Calculated properties

| Crystal | Space group | Case | Theory | Result |
|---|---|---|---|---|
| monoclinic Al3 Be2 Cu5 Y2 | C2/m | - | HSEsol | formation energy -0.38 eV per atom |
| tetragonal Al4 Be4 Ca1 N8 Sr1 | P4/m | - | DD-r²SCANH with spin-orbit coupling | theoretical band gap 4.83 eV |
| monoclinic C4 N8 Sn1 Zn3 | C2 | - | r2SCAN | volume 13.7 Å³ per atom |
| rhombohedral Mo3 O8 Pb2 | R3m | - | r2SCAN | density 7.15 g/cm³; energy above competing phases 23 meV/atom; cohesive energy 5.34 eV/atom |
| trigonal In3 Mg2 Te4 | P-3m1 | - | r²SCAN+rVV10 | density 5.51 g/cm³; energy above competing phases 63 meV/atom; cohesive energy 2.99 eV/atom; states at Fermi level 0.09 per eV per atom |
| Cs3SeS4 | P-1 | - | r²SCAN+rVV10 | shear modulus 6 GPa; Young's modulus 15 GPa |
| Rb2Ba4O5 | P-3m1 | - | r²SCAN+rVV10 | density 5.37 g/cm³; energy above competing phases 25 meV/atom; cohesive energy 4.60 eV/atom |
| BiBS3 | R-3 | - | HSE06 | theoretical least direct gap 1.90 eV; theoretical band gap with spin-orbit coupling 1.30 eV |
| alpha-PdSn2 | - | neutral Pd-site vacancy, Pd-rich | r2SCAN | formation energy 1.51 eV |
| orthorhombic Al2 Ba1 N6 Si2 Sr1 | Pmc21 | - | HSE06 | theoretical band gap 3.78 eV |
| rhombohedral C3 N1 Sc1 Ti3 | R3m | - | r2SCAN | formation energy -1.19 eV per atom |
| monoclinic Mo1 Se1 Te1 | C2/m | - | rev-vdW-DF2 | volume 23.6 Å³ per atom |